First-principles data

Task: estimate the optPBE-vdW result for a neutral Mo antisite on the Si site (site 3 of 3) in tetragonal Co₃MoSi₅ in I4̄m2 (36-atom supercell).
Answer: density of states within about 0.4 eV of the Fermi level 0.317 states/eV per atom

Q: What does DFT-PBEsol give for tetragonal AlNb₁₄Ti in P4/mmm?
A: The density of states within about 0.4 eV of the Fermi level is 1.200 states/eV per atom.

Q: What does HSE12s give for a neutral vacant Cl site in rhombohedral RhAg₂Cl₆ in R3̄ (36-atom supercell)?
A: The density of states within about 0.4 eV of the Fermi level is 0.542 states/eV per atom.

Q: What does DFT-PBEsol give for a Sn-for-Mg substitution in tetragonal NiPdMg₂ in P4/mmm (on 1 of 16 sublattice sites)?
A: The density of states within about 0.4 eV of the Fermi level is 0.385 states/eV per atom.

Q: What does DFT-r2SCAN give for a neutral vacant Nb site in tetragonal Pd₉VNb₂ in P4/mmm (24-atom supercell) (remark: doubtful)?
A: The density of states within about 0.4 eV of the Fermi level is 0.512 states/eV per atom and the spin polarisation near the Fermi level is 36.08 %.

Task: estimate the DFT-HSE06 result for Sr4Ni4Sn2SiGe5 in Cm.
Answer: density of states within about 0.4 eV of the Fermi level 0.363 states/eV per atom

Q: What does WC give for a Pb-for-In substitution (10-fold site) in orthorhombic In₂La₃Ba in Pmc2₁ (on 1 of 8 sublattice sites)?
A: The density of states within about 0.4 eV of the Fermi level is 1.129 states/eV per atom.

Task: estimate the r2SCAN+rVV10 result for a Si-for-Al substitution (next to 6 Al and 6 Ta) in trigonal Al₂Ta₅TiC₄ in P3m1 (on 1 of 8 sublattice sites).
Answer: density of states within about 0.4 eV of the Fermi level 0.266 states/eV per atom

Q: What does DFT-HSE06 give for a nanosheet of BiCu?
A: The density of states within about 0.4 eV of the Fermi level is 0.266 states/eV per atom.

Task: estimate the DFT-HSE06 result for an Au-for-W substitution in β-WP₂ (on 1 of 12 sublattice sites).
Answer: density of states within about 0.4 eV of the Fermi level 0.129 states/eV per atom

Task: estimate the rev-vdW-DF2 result for tetragonal Ti₂SiAs₃ in P4̄m2.
Answer: density of states within about 0.4 eV of the Fermi level 0.342 states/eV per atom

Q: What does DFT-r2SCAN give for tetragonal Zn₂Rh₂NbHf₇ in P4mm (dopant pair: middle)?
A: The density of states within about 0.4 eV of the Fermi level is 0.604 states/eV per atom.

Task: estimate the r2SCAN+SOC result for orthorhombic InZnCa in Pnma.
Answer: density of states within about 0.4 eV of the Fermi level 0.382 states/eV per atom

Task: estimate the SCAN+rVV10 result for an As-for-Si substitution (5-fold site) in tetragonal Zn₄CaSi₃ in P4/mmm (As doping level: 8.33%).
Answer: density of states within about 0.4 eV of the Fermi level 0.174 states/eV per atom

Q: What does DFT-HSE06 give for rhombohedral In₄Co in R3̄m?
A: The density of states within about 0.4 eV of the Fermi level is 0.336 states/eV per atom.

Q: What does HISS give for a neutral vacant Ir site (5-fold site) in tetragonal Ir₃TiLa₂Si₄ in P4̄m2 (30-atom supercell)?
A: The density of states within about 0.4 eV of the Fermi level is 0.445 states/eV per atom.

Q: What does SOGGA11 give for neutral Ar in an interstitial position in monoclinic InPt₄Hf in P2₁/m (24-atom supercell)?
A: The density of states within about 0.4 eV of the Fermi level is 0.310 states/eV per atom.

Q: What does mBEEF give for a Zn-for-Si substitution in beta-ZrSi in Cmcm (on 1 of 12 sublattice sites)?
A: The density of states within about 0.4 eV of the Fermi level is 0.341 states/eV per atom.

Task: estimate the DFT-r2SCAN result for a Mg-for-Ga substitution (site 3 of 5) in rhombohedral Ga₅N₃P₂ in R3m (on 1 of 15 sublattice sites).
Answer: density of states within about 0.4 eV of the Fermi level 0.077 states/eV per atom

Q: What does DFT (LDA) give for Sb substituting for As (site 2 of 2) in La8As5P in I-4 (10% Sb)?
A: The density of states within about 0.4 eV of the Fermi level is 0.844 states/eV per atom.

Q: What does TM give for a Si-for-Al substitution (site 2 of 6) in trigonal Al₆Cu₃Ag in P3m1 (on 1 of 18 sublattice sites)?
A: The density of states within about 0.4 eV of the Fermi level is 0.293 states/eV per atom.

Q: What does rVV10 give for a Pb-for-Sn substitution in monoclinic Pt₂SnVSe₈ in P2/m (on 1 of 4 sublattice sites) (remark: doubtful: the cells may differ in a second way, such as a distortion that only some of them made, so their differences needn't come from the stated change)?
A: The density of states within about 0.4 eV of the Fermi level is 0.385 states/eV per atom, the spin polarisation near the Fermi level is 31.47 %, the net spin moment of the cell is 3.769 μB and the largest spin moment on one atom is 1.089 μB.

Task: estimate the DFT-PBEsol result for a Cd-for-Cu substitution (site 2 of 5) in trigonal Cu₅Ag₄Co₃ in P3m1 (Cd doping level: 5%).
Answer: density of states within about 0.4 eV of the Fermi level 0.597 states/eV per atom, spin polarisation near the Fermi level -45.18 %, net spin moment of the cell 20.42 μB and largest spin moment on one atom 1.738 μB

Q: What does r2SCAN+rVV10 give for trigonal Sn₃Co₂La₉ in P3̄m1?
A: The density of states within about 0.4 eV of the Fermi level is 0.806 states/eV per atom.

Task: estimate the DFT-PBEsol result for tetragonal Sn₃Mg₄Ba₂Sb in P4̄m2 (remark: doubtful).
Answer: density of states within about 0.4 eV of the Fermi level 0.233 states/eV per atom

Task: estimate the DFT-PBEsol result for a Si-for-Ge substitution in orthorhombic FeMnGe in Pnma (Si doping level: 25%).
Answer: density of states within about 0.4 eV of the Fermi level 0.602 states/eV per atom, spin polarisation near the Fermi level -42.15 %, net spin moment of the cell 19.23 μB and largest spin moment on one atom 2.925 μB

Task: estimate the DFT-PBEsol result for a neutral Se interstitial in LaY4Se5 in R-3m (30-atom cell).
Answer: density of states within about 0.4 eV of the Fermi level 0.445 states/eV per atom

Task: estimate the DFT-HSE06 result for a neutral vacant Pd site (next to 8 Mg and 6 Pd) in tetragonal Pd₃ScMg₂ in P4/mmm (48-atom supercell).
Answer: density of states within about 0.4 eV of the Fermi level 0.361 states/eV per atom

Task: estimate the mBEEF result for trigonal ZnPd₂Mg₆ in P3̄m1.
Answer: density of states within about 0.4 eV of the Fermi level 0.291 states/eV per atom

Q: What does DFT-HSE06 give for a neutral In antisite on the La site (14-fold site) in hexagonal In₃La₁₀Sb₃ in P6̄2m (32-atom supercell)?
A: The density of states within about 0.4 eV of the Fermi level is 0.808 states/eV per atom.

Q: What does DFT (LDA) give for a Cd-for-In substitution (site 1 of 2) in triclinic Al₄In₂N₃P₃ in P1 (on 1 of 4 sublattice sites)?
A: The density of states within about 0.4 eV of the Fermi level is 0.142 states/eV per atom.

Task: estimate the DFT-r2SCAN result for a neutral C antisite on the N site in triclinic TiCrCN in P1̄ (32-atom supercell) (remark: doubtful: the result may owe much to the strain of another method's geometry).
Answer: density of states within about 0.4 eV of the Fermi level 0.256 states/eV per atom, spin polarisation near the Fermi level -5.00 % and net spin moment of the cell 0.303 μB